First-principles data

Compound & Symmetry & Functional & Result \\
\hline
Ru2W2CN & Pm, #6 & DFT-PBEsol & wavenumber of the lowest-lying optical phonon at the Brillouin zone centre (negative if imaginary) 112.4 1/cm; electron-phonon coupling strength λ 0.449; average distance an electron travels between collisions at room temperature 3.710 nm \\
AuCoPd2 & P4/mmm, #123 & optB86b-vdW & net magnetic moment μ 0.6 Bohr magnetons per atom \\